First-principles data

Within r2SCAN, Y2CoGe3 in No. 8 is found to have an ε2^inter(3 eV) of 15 and an ε2^inter(5 eV) of 9.5.

MnRuRhSb in No. 216 was studied in r2SCAN, where its ε2^inter(3 eV) equals 14 and its ε2^inter(5 eV) equals 11.

Cu7Ag in No. 123 was studied in r2SCAN, where its ε2^inter(0.5 eV) equals 12, its ε2^inter(0.75 eV) equals 3.3, its ε2^inter(1 eV) equals 1.3, its ε2^inter(1.25 eV) equals 0.60, its ε2^inter(1.5 eV) equals 0.35 and its ε2^inter(2 eV) equals 7.0.

LaAlSi in No. 187 was studied in r2SCAN, where its ε2^inter(0.5 eV) equals 65, its ε2^inter(0.75 eV) equals 50, its ε2^inter(1 eV) equals 36, its ε2^inter(1.25 eV) equals 30, its ε2^inter(1.5 eV) equals 37 and its ε2^inter(2 eV) equals 11.

Within r2SCAN, Mg3PdAu2Ga3 in No. 189 is found to have an ε2^inter(3 eV) of 14 and an ε2^inter(5 eV) of 4.4.

Within r2SCAN, La3Ir2Sn4 in No. 12 is found to have an ε2^inter(3 eV) of 13 and an ε2^inter(5 eV) of 9.3.

Nb2RhPt6 in No. 12 was studied in r2SCAN, where its ε2^inter(0.5 eV) equals 77, its ε2^inter(0.75 eV) equals 66, its ε2^inter(1 eV) equals 56, its ε2^inter(1.25 eV) equals 58, its ε2^inter(1.5 eV) equals 43 and its ε2^inter(2 eV) equals 32.

Ca2ZnSn3 in P63/mmc was studied in r2SCAN, where its ε2^inter(0.5 eV) equals 1.4, its ε2^inter(0.75 eV) equals 2.6, its ε2^inter(1 eV) equals 5.7, its ε2^inter(1.25 eV) equals 10, its ε2^inter(1.5 eV) equals 19 and its ε2^inter(2 eV) equals 34.

Within r2SCAN, Y3Au4Al2 in No. 12 is found to have an ε2^inter(0.5 eV) of 63, an ε2^inter(0.75 eV) of 47, an ε2^inter(1 eV) of 37, an ε2^inter(1.25 eV) of 26, an ε2^inter(1.5 eV) of 22 and an ε2^inter(2 eV) of 14.

Ca3ZnIn2 in No. 65 was studied in r2SCAN, where its ε2^inter(0.5 eV) equals 21, its ε2^inter(0.75 eV) equals 10, its ε2^inter(1 eV) equals 8.4, its ε2^inter(1.25 eV) equals 12, its ε2^inter(1.5 eV) equals 14 and its ε2^inter(2 eV) equals 12.

Within r2SCAN+rVV10, Ca3In3SnBi2 in No. 189 is found to have an ε2^inter(0.5 eV) of 57, an ε2^inter(0.75 eV) of 47, an ε2^inter(1 eV) of 30, an ε2^inter(1.25 eV) of 27, an ε2^inter(1.5 eV) of 19 and an ε2^inter(2 eV) of 16.

Within r2SCAN, Ba3CaSn3 in No. 63 is found to have an ε2^inter(3 eV) of 10 and an ε2^inter(5 eV) of 5.0.

ScAl3 in No. 139 was studied in r2SCAN, where its ε2^inter(0.5 eV) equals 62, its ε2^inter(0.75 eV) equals 40, its ε2^inter(1 eV) equals 29, its ε2^inter(1.25 eV) equals 24, its ε2^inter(1.5 eV) equals 23 and its ε2^inter(2 eV) equals 31.

Within r2SCAN, Nb2Ru3Ga in No. 123 is found to have an ε2^inter(3 eV) of 30 and an ε2^inter(5 eV) of 15.

Within r2SCAN, Pd3Cu2Au8 in No. 10 is found to have an ε2^inter(0.5 eV) of 107, an ε2^inter(0.75 eV) of 49, an ε2^inter(1 eV) of 29, an ε2^inter(1.25 eV) of 22, an ε2^inter(1.5 eV) of 18 and an ε2^inter(2 eV) of 14.

BaAgInSn2 in No. 107 was studied in r2SCAN, where its ε2^inter(0.5 eV) equals 26, its ε2^inter(0.75 eV) equals 39, its ε2^inter(1 eV) equals 24, its ε2^inter(1.25 eV) equals 17, its ε2^inter(1.5 eV) equals 13 and its ε2^inter(2 eV) equals 16.

Sr3Pd2In9 in No. 71 was studied in r2SCAN, where its ε2^inter(3 eV) equals 13 and its ε2^inter(5 eV) equals 5.3.

Rb2Po5 in No. 12 was studied in r2SCAN+rVV10, where its ε2^inter(0.5 eV) equals 27, its ε2^inter(0.75 eV) equals 20, its ε2^inter(1 eV) equals 12, its ε2^inter(1.25 eV) equals 7.8, its ε2^inter(1.5 eV) equals 7.6 and its ε2^inter(2 eV) equals 15.

Within r2SCAN, EuYbSn in No. 194 is found to have an ε2^inter(3 eV) of 10 and an ε2^inter(5 eV) of 7.4.

Ca3CuIn3Ge2 in No. 189 was studied in r2SCAN, where its ε2^inter(0.5 eV) equals 9.5, its ε2^inter(0.75 eV) equals 9.9, its ε2^inter(1 eV) equals 30, its ε2^inter(1.25 eV) equals 42, its ε2^inter(1.5 eV) equals 32 and its ε2^inter(2 eV) equals 35.

Within r2SCAN, TiCo4Ga in No. 216 is found to have an ε2^inter(3 eV) of 19 and an ε2^inter(5 eV) of 8.5.

Within r2SCAN, RuRh6Ga in No. 123 is found to have an ε2^inter(3 eV) of 19 and an ε2^inter(5 eV) of 5.7.

LaNi3As2 in No. 12 was studied in r2SCAN, where its ε2^inter(3 eV) equals 9.6 and its ε2^inter(5 eV) equals 8.4.

Within r2SCAN, Y2C in No. 194 is found to have an ε2^inter(3 eV) of 8.2 and an ε2^inter(5 eV) of 5.5.